{"compound": "Chevrel phase InMo₆S₈", "method": "r²SCAN", "mean surface energy of the equilibrium shape [J/m²]": 0.44, "share of the equilibrium shape on its main form of face [%]": 64, "flatness of the equilibrium shape": 1.02, "elongation of the equilibrium shape": 1, "sphericity of the equilibrium shape": 0.90, "formation energy of a 5 nm particle [eV per atom]": -0.705}
{"compound": "orthorhombic BaCa₃Ti₂O₇(O₂)", "space_group": "Pmc2₁", "method": "r²SCAN", "mean surface energy of the equilibrium shape [J/m²]": 0.72, "share of the equilibrium shape on its main form of face [%]": 46, "flatness of the equilibrium shape": 1.47, "formation energy of a 5 nm particle [eV per atom]": -3.030}